formula, space group, theory, result
Fe₄CoNi₃Pt₄, #44, EAM (force field), Γ-point frequency of the computational cell's topmost phonon branch 320.0 cm^-1; formation energy referenced to the P63/mmc phases of FeCoPt and FeNiPt -0.064 meV/atom
MgPb2HgSe4, I-42m, DFT (PBEsol), Γ-point frequency of the computational cell's topmost phonon branch 249.4 cm^-1; harmonic mean of the directional hole effective masses 0.602 m0
In4Se5S3, Cm, r2SCAN+D3(BJ), Γ-point frequency of the computational cell's topmost phonon branch 379.9 cm^-1; formation energy referenced to the C2/m phases of InSe₂ and InS₂ 13.18 meV/atom
Ba₂Sr₂PbGeS₈, #6, PET-OMat-S (machine-learned potential), Γ-point frequency of the computational cell's topmost phonon branch 374.7 cm^-1
Ga₄Al₂As₅P, #21, r2SCAN meta-GGA, Γ-point frequency of the computational cell's topmost phonon branch 388.7 cm^-1; formation energy referenced to the I4̄m2 phases of Ga₂AlP₃ and Ga₂AlAs₃ 6.324 meV/atom
K3NaOBr2, I4mm, MACE-MPA-0 (machine-learned potential), Γ-point frequency of the computational cell's topmost phonon branch 337.3 cm^-1
Ni₂Pt₂TiSi₃, #3, PET-OMat-S (machine-learned potential), Γ-point frequency of the computational cell's topmost phonon branch 358.3 cm^-1
Na₄OBr₂, #139, DFT (PBEsol), Γ-point frequency of the computational cell's topmost phonon branch 404.6 cm^-1
In2MnHfTiS6, C2, SevenNet-l3i5 (machine-learned potential), Γ-point frequency of the computational cell's topmost phonon branch 304.5 cm^-1; formation energy referenced to the C2/m phases of In₂MnHf₂S₆ and In₂MnTi₂S₆ 3.995 meV/atom
Cs2KMoBrCl5, I4mm, MACE-MPA-0+D3(BJ) (machine-learned potential), Γ-point frequency of the computational cell's topmost phonon branch 307.2 cm^-1; formation energy referenced to the Fm3̄m phases of Cs₂KMoBr₆ and Cs₂KMoCl₆ 0.026 meV/atom
Ba₂SrPb₂Nb₄O₁₅, #156, MACE-MPA-0 (machine-learned potential), Γ-point frequency of the computational cell's topmost phonon branch 822.7 cm^-1
Tl₂LiAgIBrCl₂, #25, MACE-MPA-0 (machine-learned potential), Γ-point frequency of the computational cell's topmost phonon branch 221.7 cm^-1
HgAl₂SnO₆, #148, DFT (PBEsol), Γ-point frequency of the computational cell's topmost phonon branch 600.7 cm^-1
NiPd₃Si₄, #107, SevenNet-0 (machine-learned potential), Γ-point frequency of the computational cell's topmost phonon branch 361.1 cm^-1
Ca₂InGaPN, #44, MACE-MPA-0 (machine-learned potential), Γ-point frequency of the computational cell's topmost phonon branch 624.0 cm^-1; formation energy referenced to the P4mm phases of Ca₂InGaN₂ and Ca₂InGaP₂ 79.45 meV/atom
ordered Sc₂Mo₀.₅W₀.₅O₆, #38, PET-OMAD-S (machine-learned potential), Γ-point frequency of the computational cell's topmost phonon branch 981.4 cm^-1
YRhZn2Cd2, Imm2, PET-OMat-S (machine-learned potential), Γ-point frequency of the computational cell's topmost phonon branch 271.0 cm^-1
Mg₆TlIn₃Ga₆, #5, MACE-MPA-0 (machine-learned potential), Γ-point frequency of the computational cell's topmost phonon branch 230.6 cm^-1; formation energy referenced to the Immm phases of Mg₃In₂Ga₃ and Mg₃Tl₂Ga₃ 2.381 meV/atom
ordered Ba₀.₅Sr₀.₅ZnO₂, #38, DFT (PBEsol), Γ-point frequency of the computational cell's topmost phonon branch 636.4 cm^-1
LiAg3Bi4Zr2O8Se4, C222, MACE-MPA-0 (machine-learned potential), Γ-point frequency of the computational cell's topmost phonon branch 576.5 cm^-1
Mg₅Zn₇Ge₆O₂₄, #1, DFT (PBEsol), Γ-point frequency of the computational cell's topmost phonon branch 788.1 cm^-1; formation energy referenced to the R3̄ phases of Zn₂GeO₄ and Mg₂GeO₄ -2.689 meV/atom
Ru₂Cu₃Pt₅Al₄, #38, MACE-MPA-0 (machine-learned potential), Γ-point frequency of the computational cell's topmost phonon branch 299.1 cm^-1; formation energy referenced to the I4mm phases of RuCu₄Al₂ and RuPt₄Al₂ -115.6 meV/atom
CsVAs₂S₇, #5, PET-OMat-S (machine-learned potential), Γ-point frequency of the computational cell's topmost phonon branch 408.3 cm^-1
CsTlTcFCl₅, #44, PET-MAD-S 1.6 (machine-learned potential), Γ-point frequency of the computational cell's topmost phonon branch 525.2 cm^-1